{"compound": "one excess H2O in molecular or dissociated (2 OH) form in a-InGaZnO (In/Ga/Zn = 4/2/3)", "system": "at a site beside a void where it rests at charge 0 as two hydroxyls, with O bonded to Zn at 1.93 Å, Ga at 1.96 Å, and O bonded to Ga at 1.92 Å, Zn at 1.97 Å, In at 2.44 Å, Fermi level at the conduction band minimum, against water vapour", "method": "DFT-r2SCAN", "remark": "a learned potential made the glass; not checked against measurements, and a related check on crystals missed; without dispersion; one site in one model", "formation energy in charge state 0 [eV]": -1.22}
{"compound": "flake-C10 adsorbed on Ir(111)", "system": "flake-C10: two fused rings of six bare carbon atoms", "method": "optB88-vdW//rev-vdW-DF2", "remark": "the same calculation in rev-vdW-DF2 missed its lab check", "formation energy with CH4(g) and H2(g) as reference states [eV]": 17.94}
{"compound": "CH2OH adsorbate on Rh(211)", "method": "rev-vdW-DF2", "remark": "this method missed its lab check", "E_form (ref. CH4(g), H2O(g), H2(g)) [eV]": 0.56}
{"compound": "F interstitial in amorphous In-Zn-O (In:Zn = 2:1)", "system": "at a site where it rests at charge -1 as a fluoride ion, with F bonded to In at 2.13 Å, In at 2.23 Å, In at 2.44 Å, Fermi level at the conduction band minimum, against ½F2", "method": "HISS", "remark": "a learned potential made the glass; not checked against measurements; one site in one model", "formation energy in charge state -1 [eV]": -3.50}
{"compound": "SiBr3 adsorbed on Si-terminated C49-TiSi2(021) (axes a < c < b)", "method": "r2SCAN+rVV10//rev-vdW-DF2", "remark": "the same calculation in rev-vdW-DF2 missed its lab check; some starts fell apart, so it may be short-lived", "E_form (ref. HBr(g), SiH4(g), H2(g)) [eV]": -3.39}
{"compound": "Mo((CH3)3CN)2N adsorbed on Mo/N-terminated β-Mo2N(001)", "method": "optB88-vdW//rev-vdW-DF2", "remark": "the same calculation in rev-vdW-DF2 missed its lab check; the program warned about an electronic state", "reaction energy to form it from solid molybdenum and gaseous CH4, NH3 and H2 [eV]": 3.09}
{"compound": "PO adsorbate on Mo(321)", "method": "RPBE//rev-vdW-DF2", "remark": "the same calculation in rev-vdW-DF2 missed its lab check", "E_form (ref. H2O(g), PH3(g), H2(g)) [eV]": -2.27}
{"compound": "O vacancy in the near-interface region of SiO2 on polar-face GaN", "system": "5.9 Å into the amorphous SiO2 from interface 2, the N face, (000-1), of GaN against SiO2, at a site bonded to 2 Si, Fermi level at the VBM of GaN, against O2 molecules", "method": "DFT-r2SCAN", "remark": "one site in one model; not checked against measurements", "defect formation energy in charge state 0 [eV]": 5.87}
{"compound": "Al(C2H5)F adsorbed on the Al/Co-terminated CoAl(110) surface", "method": "RPBE//rev-vdW-DF2", "remark": "the same calculation in rev-vdW-DF2 missed its lab check", "reaction energy to form it from solid aluminum and gaseous CH4, HF and H2 [eV]": -0.74}
{"compound": "Cl-doped amorphous In-Zn-O (one Cl_O, In:Zn = 1:5)", "system": "at an O site originally bonded to Zn at 2.00 Å, Zn at 2.11 Å, In at 2.15 Å, In at 2.21 Å, Fermi level at the conduction band minimum, against ½Cl2 and ½O2", "method": "HISS", "remark": "a learned potential made the glass; not checked against measurements; one site in one model", "formation energy in charge state +1 [eV]": 1.57}
{"compound": "cyclo[C(CHCH2)CHCHCHCH] adsorbed on Si-terminated IrSi(011) (axes b < a < c)", "method": "rev-vdW-DF2", "remark": "this method missed its lab check", "formation energy with CH4(g) and H2(g) as reference states [eV]": 6.69}
{"compound": "c-C(CHCH)CHCHCHCHCH/Ru(10-15)", "method": "rev-vdW-DF2", "remark": "this method missed its lab check", "formation energy with CH4(g) and H2(g) as reference states [eV]": 5.49}
{"compound": "SiCl3–NiSi(010) adsorption system (nickel/silicon surface termination, Miller indices in the b < a < c setting)", "method": "r2SCAN+rVV10//rev-vdW-DF2", "remark": "the same calculation in rev-vdW-DF2 missed its lab check", "E_form (ref. HCl(g), SiH4(g), H2(g)) [eV]": -3.73}
{"compound": "an interstitial O2 molecule in amorphous Ga-Zn oxide (Ga:Zn = 1:5)", "system": "at a site beside a void where it rests at charge 0 as a triplet O2 molecule, with O bonded to Zn at 2.29 Å, and O bonded to Zn at 2.44 Å, Fermi level at the conduction band minimum, against O2 gas", "method": "HSE06 (relaxed in HSE06)", "remark": "a learned potential made the glass; not checked against measurements, and a related check on crystals missed; without dispersion; one site in one model", "formation energy in charge state -1 [eV]": 0.43}
{"compound": "an O vacancy near the interface of GeO2 on Ge(001)", "system": "0.8 Å into the Ge from interface 2, at a site bonded to 2 Ge, Fermi level at the VBM of Ge, against O2 molecules", "method": "DFT-r2SCAN", "remark": "one site in one model; not converged with the cell's size; not checked against measurements", "defect formation energy in charge state -1 [eV]": 3.70, "defect formation energy in charge state -2 [eV]": 4.27}
{"compound": "CH3NH adsorbed on the Al/Sc-terminated Al3Sc(111) surface", "method": "r2SCAN+rVV10//rev-vdW-DF2", "remark": "the same calculation in rev-vdW-DF2 missed its lab check", "E_form (ref. CH4(g), NH3(g), H2(g)) [eV]": 0.06}
{"compound": "amorphous indium gallium zinc oxide (In:Ga:Zn = 1:1:2 in atomic ratio) with interstitial chlorine", "system": "at a site where it rests at charge -1 as a chloride ion, with Cl bonded to Zn at 2.31 Å, Zn at 2.62 Å, Fermi level at the conduction band minimum, against ½Cl2", "method": "DFT-HSE06", "remark": "a learned potential made the glass; not checked against measurements; one site in one model", "formation energy in charge state -1 [eV]": -0.95}
{"compound": "SiIN(CH3)2 adsorbed on Si-terminated t-WSi2(112)", "method": "r2SCAN+rVV10//rev-vdW-DF2", "remark": "the same calculation in rev-vdW-DF2 missed its lab check; some starts fell apart, so it may be short-lived", "formation energy, gas references CH4, NH3, SiH4, HI and H2 [eV]": -0.52}
{"compound": "an interstitial N2 molecule in amorphous In-Ga-Zn oxide (In:Ga:Zn = 1:3:2)", "system": "at a site beside a void where it rests at charge 0 as an N2 molecule, with N bonded to Zn at 2.29 Å, and N bonded to no metal, Fermi level at the conduction band minimum, against N2 gas", "method": "DFT-HSE06", "remark": "a learned potential made the glass; not checked against measurements; without dispersion; one site in one model", "formation energy in charge state 0 [eV]": 1.94}
{"compound": "O interstitial in amorphous In-Zn-O (In:Zn = 1:3)", "system": "at a site where it rests at charge 0 as a peroxide ion, with O bonded to Zn at 2.12 Å, In at 2.16 Å, and O bonded to Zn at 1.99 Å, Zn at 2.04 Å, Zn at 2.13 Å, Fermi level at the conduction band minimum, against ½O2", "method": "DFT-r2SCAN", "remark": "a learned potential made the glass; not checked against measurements, and a related check on crystals missed; one site in one model", "formation energy in charge state 0 [eV]": 0.54, "formation energy in charge state -2 [eV]": -0.52}
{"compound": "CH3O adspecies on the Al termination of CuAl2(001) (theta phase)", "method": "rev-vdW-DF2", "remark": "this method missed its lab check", "E_form (ref. CH4(g), H2O(g), H2(g)) [eV]": -0.45}
{"compound": "interstitial O in amorphous In-Ga-Zn oxide (In:Ga:Zn = 3:1:1)", "system": "at a site where it rests at charge 0 as a peroxide ion, with O bonded to Ga at 2.08 Å, In at 2.11 Å, and O bonded to In at 2.18 Å, In at 2.24 Å, In at 2.43 Å, Fermi level at the conduction band minimum, against ½O2", "method": "DFT-HSE06", "remark": "a learned potential made the glass; not checked against measurements, and a related check on crystals missed; one site in one model", "formation energy in charge state 0 [eV]": 1.09, "formation energy in charge state -2 [eV]": -0.78}
{"compound": "fluorine-on-oxygen substitutional defect in amorphous indium-gallium-zinc oxide (In:Ga:Zn molar ratio of 4:1:1)", "system": "at an O site originally bonded to In at 2.07 Å, In at 2.10 Å, In at 2.23 Å, Fermi level at the conduction band minimum, against ½F2 and ½O2", "method": "DFT-r2SCAN", "remark": "a learned potential made the glass; not checked against measurements; one site in one model", "formation energy in charge state +1 [eV]": -1.94}
{"compound": "Ru(cyclo[CH2CHCHCHCHCH])(CO)3 adsorbed on Ru/Si-terminated CsCl-type RuSi(110)", "method": "r2SCAN+rVV10//rev-vdW-DF2", "remark": "the same calculation in rev-vdW-DF2 missed its lab check", "reaction energy to form it from solid ruthenium and gaseous CH4, H2O and H2 [eV]": 11.91}
{"compound": "N(CH3)2* on Si-terminated Mo5Si3(110)", "method": "rev-vdW-DF2", "remark": "this method missed its lab check", "E_form (ref. CH4(g), NH3(g), H2(g)) [eV]": 0.56}
{"compound": "amorphous indium gallium zinc oxide (In:Ga:Zn = 2:1:2 in atomic ratio) with interstitial fluorine", "system": "at a site where it rests at charge -1 as a fluoride ion, with F bonded to Ga at 1.95 Å, Zn at 1.95 Å, Zn at 2.25 Å, Fermi level at the conduction band minimum, against ½F2", "method": "DFT-HSE06", "remark": "a learned potential made the glass; not checked against measurements; one site in one model; includes a lasting rearrangement of the glass", "formation energy in charge state -1 [eV]": -2.53}
{"compound": "surface-bound Pt(PF3) on PtSi (011) in the b < a < c axis setting, Si-terminated", "method": "optB88-vdW//rev-vdW-DF2", "remark": "the same calculation in rev-vdW-DF2 missed its lab check", "reaction energy to form it from solid platinum and gaseous HF, PH3 and H2 [eV]": -2.90}
{"compound": "CN adsorbed on the Al/Ir-terminated IrAl(110) surface", "method": "rev-vdW-DF2", "remark": "this method missed its lab check", "E_form (ref. CH4(g), NH3(g), H2(g)) [eV]": 2.17}
{"compound": "O interstitial in amorphous Ga-Zn-O (Ga:Zn = 2:1)", "system": "at a site where it rests at charge 0 as a peroxide ion, with O bonded to Ga at 1.89 Å, Zn at 2.10 Å, and O bonded to Ga at 1.95 Å, Zn at 2.16 Å, Zn at 2.22 Å, Fermi level at the conduction band minimum, against ½O2", "method": "DFT-r2SCAN", "remark": "a learned potential made the glass; not checked against measurements, and a related check on crystals missed; a single hole may be bound too weakly; one site in one model", "formation energy in charge state -1 [eV]": -0.28}
{"compound": "fluorine-on-oxygen substitutional defect in amorphous indium-gallium-zinc oxide (In:Ga:Zn molar ratio of 2:1:1)", "system": "at an O site originally bonded to Zn at 1.91 Å, Zn at 1.95 Å, In at 2.18 Å, In at 2.28 Å, Fermi level at the conduction band minimum, against ½F2 and ½O2", "method": "DFT-r2SCAN", "remark": "a learned potential made the glass; not checked against measurements; one site in one model; in a larger cell the conduction band may take its electrons; includes a lasting rearrangement of the glass", "formation energy in charge state -1 [eV]": 1.43}
{"compound": "interstitial H near the interface of amorphous HfO2 on amorphous InGaZn4O7", "system": "0.7 Å into the amorphous HfO2 from interface 2, bonded to 1 O at charge +1, bonded to 1 In + 1 Zn at charge -1, Fermi level at the VBM of amorphous InGaZn4O7, against H2 molecules", "method": "DFT-r2SCAN", "remark": "one site in one model; not checked against measurements", "defect formation energy in charge state +1 [eV]": -2.69}
{"compound": "molecular N2 at an interstitial site in a-Ga-Zn-O (Ga:Zn atomic ratio 5:1)", "system": "at a site beside a void where it rests at charge 0 as an N2 molecule, with N bonded to no metal, and N bonded to no metal, Fermi level at the conduction band minimum, against N2 gas", "method": "DFT-r2SCAN", "remark": "a learned potential made the glass; not checked against measurements; without dispersion; one site in one model", "formation energy in charge state 0 [eV]": 0.91}